Pd6Au2Ag (C2/m) by DFT (PBEsol) -> min. optical phonon freq. at Γ (imag. as negative) 67.85 cm-1
MoMnFeGa (F-43m) by DFT (PBEsol) -> min. optical phonon freq. at Γ (imag. as negative) 166.6 cm-1
W2MoVO8 (Cmmm) by DFT (PBEsol) (remark: doubtful) -> min. optical phonon freq. at Γ (imag. as negative) -222.2 cm-1
YGeBi (Cmcm) by DFT (PBEsol) -> min. optical phonon freq. at Γ (imag. as negative) 58.11 cm-1